DFT results

Q: What does r2SCAN with half a core hole give for an O atom (neighbours Ga at 1.84 Å (which has 4 O), Ga at 1.92 Å (4 O), In at 2.24 Å (5 O), In at 2.46 Å (6 O); 3.13 Å from the defect) at an O vacancy (charge +2; the missing O was bonded to 1 In, 1 Ga and 1 Zn; nearest metals Zn at 1.7 Å, In at 2.1 Å, Ga at 2.9 Å, Zn at 3.2 Å and Zn at 3.5 Å) in non-crystalline InGaZnO4 formed by cooling at 270 kelvin per picosecond (broadening of 1 eV, energy axis shifted so the ZnO peak matches experiment) (remark: such values missed their lab check; a learned potential made the glass; includes a lasting rearrangement of the glass)?
A: The O K-edge onset energy (σ = 0.25 Mb) is 532.20 eV, the centroid energy of the O K-edge absorption spectrum between 528 and 548 eV is 538.96 eV, the X-ray absorption peak energy Ep (O K edge, 1st of 2 peaks) is 534.8 eV and the energy of the 2nd of 2 maxima in the oxygen K-edge X-ray absorption spectrum is 537.9 eV.